First-principles data

Calculations on the recoil ejection of F from the surface of initially clean Al(111) with 3.6 F atoms added per nm² (kick along the outward normal to the F atom, which has 1 F-Al bond to the surface and is outermost, 0.83 nm² cell at 0 K, one trajectory after a recoil of 7.732 eV) with r2SCAN molecular dynamics yield a kinetic energy of F along the surface normal at t = 6.33 fs of 6.06 eV, a kinetic energy of F along the surface normal at t = 13.78 fs of 4.11 eV, a kinetic energy of F along the surface normal at t = 21.23 fs of 2.89 eV, a kinetic energy of F along the surface normal at t = 32.03 fs of 1.88 eV, a kinetic energy of F along the surface normal at t = 44.91 fs of 1.39 eV and a kinetic energy of F along the surface normal at t = 59.46 fs of 1.14 eV.
With r2SCAN molecular dynamics, we obtain for the recoil ejection of F from the surface of α-cristobalite SiO2 (101) face, 4.9 single silanols per square nanometre, after adding 0.6 HF units per square nanometre (kick along the outward normal to the F atom, which has 1 F-Si bond to the surface and lies 1.62 Å below the highest atom, 1.63 nm² cell at 0 K, one trajectory after a recoil of 8.628 eV) a kinetic energy of F along the surface normal at t = 5.99 fs of 6.80 eV, a kinetic energy of F along the surface normal at t = 12.99 fs of 4.72 eV, a kinetic energy of F along the surface normal at t = 19.84 fs of 3.47 eV, a kinetic energy of F along the surface normal at t = 30.34 fs of 2.49 eV, a kinetic energy of F along the surface normal at t = 39.34 fs of 2.12 eV and a kinetic energy of F along the surface normal at t = 51.34 fs of 1.76 eV.
With r2SCAN molecular dynamics, we obtain for the recoil ejection of F from the surface of H/Si0.5Ge0.5(100)-(2×1) (1 H per dimer atom) + HF (3.3 nm⁻²) (kick along the outward normal to the F atom, which has 1 F-Si bond to the surface and is outermost, 1.22 nm² cell at 0 K, one trajectory after a recoil of 8.195 eV) a kinetic energy of F along the surface normal at t = 76.06 fs of 0.74 eV.